{"compound": "SrPd4As2", "space_group": "#65", "method": "DFT-r2SCAN", "interband ε2 (0.5 eV)": 42, "interband ε2 (0.75 eV)": 38, "interband ε2 (1 eV)": 30, "interband ε2 (1.25 eV)": 18, "interband ε2 (1.5 eV)": 14, "interband ε2 (2 eV)": 12}